DFT results

DFT-PBEsol run on C49-titanium disilicide, Ag-on-Si substitution (12-fold site), 1 of 20 replaced finished: substitution energy = 1.33 eV
r2SCAN+SOC run on trigonal Mg2HgZnS4(11-20) slab (space group P3m1, No. 156), 6.0 Å thick (remark: doubtful: it includes the strain energy of another functional's geometry) finished: surface energy = 0.51 J/m2
r2SCAN+rVV10 run on monoclinic CASN (space group P21, No. 4), neutral vacancy on the Si sublattice, pure-element reservoirs, 36-atom supercell finished: defect formation energy = 11.72 eV
DFT-r2SCAN run on orthorhombic ScVSb (space group Pnma, No. 62) finished: density of states within about 0.4 eV of the Fermi level = 0.609 states/eV per atom